face-centered cubic nickel, FM state / r2SCAN / net magnetization 0.68 μB per atom [experiment: Ni (fcc, Fm-3m): saturation moment per atom = 0.6 μB]